ScAlO3, (010) film, about 8 Å thick (on the ordered crystal's own axes), with Ga for the outermost Sc / HSE / electron affinity (EA): 2.94 eV
ordered W$_{0.5}$Mo$_{0.5}$S$_{1.5}$Te$_{0.5}$ (#8), isolated sheet, 2 monolayers / r²SCAN (remark: doubtful) / electron affinity (EA): 5.53 eV
ordered CdS$_{0.6}$Se$_{0.4}$(100) (#44), 8.4-Å-thick slab / r²SCAN / electron affinity (EA): 4.18 eV
ordered MgS$_{0.2}$Te$_{0.8}$(100) (#119), 4.5-Å-thick slab / optB86b-vdW (remark: doubtful: the cells may differ in a second way, such as a distortion that only some of them made, so their differences needn't come from the stated change) / electron affinity (EA): 3.36 eV
NiRe2O8 (P-3m1), sheet, 2 layers / vdW-DF2 / electron affinity (EA): 6.02 eV
Al2O3 (C2/c), (010) surface, 8.6 Å film / DFT-LDA / electron affinity (EA): 3.67 eV; vs experimental value: Al2O3 (phase not stated): electron affinity 1.35 eV
YScCSe(11$\bar{2}$0) (#160), 8.9-Å-thick slab / DFT-LDA / electron affinity (EA): 3.61 eV
cobalt tellurite (CoTeO$_{3}$) (#62), (100) face, 12.0-Å-thick slab / HSE (remark: not the ground state) / electron affinity (EA): 3.43 eV
LiCaAs(001) (#129), 13.7-Å-thick slab / LAK / electron affinity (EA): 1.69 eV
ZnAlAsSe(11$\bar{2}$0) (#160), 8.0-Å-thick slab / r²SCAN / electron affinity (EA): 3.61 eV
uranyl metaborate (UB$_{2}$O$_{6}$), silicon substituting for boron in a sheet, site fraction 1/6 / HISS / electron affinity (EA): 4.46 eV
MgZn$_{2}$Te$_{3}$(100) (#119), 10.9-Å-thick slab / HSE / electron affinity (EA): 3.18 eV
AgGaOS(110) (#14), 9.2-Å-thick slab / vdW-DF2 / electron affinity (EA): 4.49 eV
cerium disulfide (CeS$_{2}$) (#129), (100) face, 16.0-Å-thick slab / HSE (remark: doubtful: this k-mesh is coarse for a metal) / electron affinity (EA): 6.08 eV
CsRbTlBi(010) (#44), 12.5-Å-thick slab / HSE / electron affinity (EA): 1.63 eV
SnTiO$_{3}$, isolated sheet / HSE / electron affinity (EA): 2.72 eV